Calculated properties

1. S at the Σ3(112)[1-10] symmetric tilt GB in fcc Cu, substitutional (Cu replaced), solute loading 6.39 atoms per nm²: LAK + Landauer transport (remark: the same calculation in r2SCAN missed its lab check on pure metals' clean boundaries; may not be converged) change in specific resistance relative to the clean grain boundary 0.583 fΩ m², resistance-area product 0.692 fΩ m², mean electron reflection probability 43.8 %, ballistic Landauer conductance per unit area 0.6323 ×10¹⁵ S/m²